First-principles data

formula & symmetry & method & remark & highest zone-center phonon frequency [cm-1] \\
\hline
Rb2AuBi & Cmcm & GGA-PBEsol & without LO-TO splitting & 151 \\
barium lithium silicide (BaLiSi) & P6$_{3}$/mmc, no. 194 & r²SCAN & doubtful: it relaxed to a cell whose proportions differ from the given one's by over 8%; without LO-TO splitting & 302 \\
ordered Sr$_{1.5}$Ca$_{1.5}$Ge$_{5}$ & C2, no. 5 & PET-OMat-S (machine-learned potential) & without LO-TO splitting & 221 \\
Mn-Ir-Al compound MnIr$_{3}$Al$_{2}$ & P4/mmm, no. 123 & MACE-MPA-0 (machine-learned potential) & not the ground state; without LO-TO splitting & 364 \\
Ni-Cu-Al compound NiCu$_{4}$Al$_{2}$ & I4mm, no. 107 & EAM (force field) & doubtful: it relaxed to a cell whose proportions differ from the given one's by over 8%; without LO-TO splitting & 261 \\
CuSbSn & R$\bar{3}$m, no. 166 & PET-OMat-S (machine-learned potential) & doubtful: it relaxed to a cell whose proportions differ from the given one's by over 8%; without LO-TO splitting & 129 \\
lanthanum lutetium arsenide (LaLu$_{3}$As$_{4}$) & Cmmm, no. 65 & PET-OMat-S (machine-learned potential) & without LO-TO splitting & 194 \\
Fe6GaMg & P4/mmm & SevenNet-0 (machine-learned potential) & without LO-TO splitting & 275 \\